Computed values

crystal, case, functional, remark, result
monoclinic hafnium oxide, "complex formed by Zr replacing Hf and a N interstitial (Zr_Hf–N_i), charge +1, atom: O with 1 N at 1.46 Å, 2 Hf at 2.13 to 2.36 Å and 1 Zr at 2.23 Å, 1.5 Å from the defect", r²SCAN, -, ground-state Bader charge of O -0.93 e; change in O Bader charge relative to the perfect crystal 0.36 e
a-SiO2 capped with 2.1 trimethylsiloxy and 2.1 OH groups per nm², "O atom (in O3; bonded to 2 O) of reacted O3 (turned into CH3O3 (with CH3 from the slab, on Si)), adsorbed at a surface density of 0.69 × 10¹⁴ per cm²", r2SCAN on r2SCAN+rVV10 geometries, "one small patch, and a learned potential made the glass; the surface is metastable, as it has a lower form; other products may be lower", ground-state Bader charge of O -0.06 e
hydroxylated m-ZrO2(-111) slab with 4.5 bridge-bonded OH per nm² of surface, "surface O atom (bonded to 3 Zr, and to Ta of the adsorbate; 0.9 Å below the adsorbate-free surface's top heavy atom) beside the adsorbed product of the step O-H* + Ta(NtBu)(NEt2)3 → O-Ta(NtBu)(NEt2)2* + HNEt2, adsorbed at a surface density of 0.75 × 10¹⁴ per cm²", r2SCAN on r2SCAN+rVV10 geometries, the product may have lower forms, "ground-state Bader charge of O -1.36 e; net Bader charge of the core-ionized oxygen atom, core-hole charge included -0.85 e"
sapphire (alumina), "complex formed by Hf replacing Al and a H interstitial (Hf_Al–H_i), charge -2, atom: O with 2 Al at 1.75 to 1.79 Å and 1 Hf at 2.10 Å, 2.1 Å from the defect", r²SCAN, the vacancy's electrons may be shared out unevenly, ground-state Bader charge of O -1.58 e; change in O Bader charge relative to the perfect crystal 0.09 e
monoclinic gallium oxide, "complex formed by Sn replacing Ga and a H interstitial (Sn_Ga–H_i), charge state 0, at the Ga site coordinated by 6 O at 1.94–2.07 Å", r²SCAN, -, average Bader charge of 2 O atoms 1.7 Å from the defect center -1.29 e; average Bader charge of 2 Ga atoms 2.2 Å from the defect center 1.86 e; Bader atomic charge at a single O site (distance to defect centre: 2.5 Å) -1.31 e; average Bader charge of 2 O atoms 2.6 Å from the defect center -1.30 e; Bader atomic charge at a single O site (distance to defect centre: 2.8 Å) -1.30 e; average Bader charge of 2 O atoms 3.2 Å from the defect center -1.31 e